| Formula | Symmetry | Case | Method | Remark | Result |
|---|---|---|---|---|---|
| Pb4CdSTe4 | R-3m | - | GGA-PBEsol | - | harmonic mean of the directional hole effective masses 0.196 mₑ; G_Hill 21.00 GPa; aggregate Young's modulus Y (VRH) 55.20 GPa; second-order elastic constant C11 76.72 GPa; second-order elastic constant C12 34.28 GPa |
| Au₄MnHf | No. 12 | - | r²SCAN | - | unit-cell edge length a 9.350 Å; lattice parameter b 3.519 Å; unit-cell parameter c 6.933 Å; density ρ 15.97 g cm⁻³; mean nearest-neighbour distance 2.835 Å; β angle of the conventional unit cell 111.4 deg |
| CoCuPt8 | Cmmm | - | MACE-MPA-0 (machine-learned potential) | - | G_Hill 68.18 GPa; aggregate Young's modulus Y (VRH) 186.9 GPa; highest phonon frequency at q = 0 for the cell used in the calculation 210.3 cm^-1; formation energy referenced to the I4/mmm phases of CoPt₄ and CuPt₄ 17.80 meV atom⁻¹; VRH Poisson's ratio 0.371; longitudinal wave velocity of the polycrystalline aggregate 4.212 km/s |
| Rb₃SeO₄H | No. 215 | on the lattice of Cs3SeO4H | r2SCAN+D4 | without LO-TO splitting | maximum zone-center phonon frequency (no LO-TO splitting) 825 cm^-1 |